compound	symmetry	system	theory	result	observed
C$_{4}$H$_{8}$N$_{2}$O$_{2}$Se	P-1, No. 2	under 4.5 GPa pressure	HISS	calculated smallest direct gap 3.543 eV; hole mass (harmonic mean over directions) 2.329 m_e	-
sodium aluminum fluoride (Na$_{3}$AlF$_{6}$)	I4/mmm, No. 139	under 15 GPa pressure	DD-PBE0	calculated smallest direct gap 12.19 eV	-
AgCN	R3m, No. 160	(11-20) in-plane biaxial strain of +1%	TPSSh	calculated smallest direct gap 4.755 eV	-
sodium aluminum telluride (NaAlTe$_{2}$)	I-42d, No. 122	-	HSE06	calculated smallest direct gap 3.110 eV; hole mass (harmonic mean over directions) 0.493 m_e	-
Ga$_{4}$NPAs$_{2}$	P-4m2, No. 115	-	SCAN	calculated smallest direct gap 0.271 eV	-
molybdenum sulfide (MoS$_{3}$)	Pnma, No. 62	(001) in-plane biaxial strain of -1.2%	HSE06	calculated smallest direct gap 1.834 eV	-
K$_{4}$CuAgSbBi	Cm, No. 8	-	GW (G₀W₀@r²SCAN)	calculated smallest direct gap 1.976 eV	-
chromium ruthenium phosphide (CrRuP)	Pnma, No. 62	biaxially strained by +2.4% in the (001) plane, cell otherwise fixed	HSE06	calculated smallest direct gap 0.385 eV; largest spin moment on one atom 3.434 μB	-
HP3-SiS$_{2}$	-	under 3 GPa pressure	DD-PBE0	calculated smallest direct gap 4.198 eV	-
chalcopyrite MgSiP2	I-42d	-4.5% uniaxial strain along [110]	QSGW	calculated smallest direct gap 2.353 eV	unstrained MgSiP2 (chalcopyrite, I-42d): band gap 2.03 eV (298 K, pseudodirect, E perpendicular to c, photoconductivity)
BaSP$_{2}$O$_{8}$	C2/m, No. 12	-	PBEsol	calculated smallest direct gap 2.735 eV	-
SiF4	C2/c	+2% biaxial strain in the (001) plane	DD-r²SCANH	calculated smallest direct gap 15.53 eV	-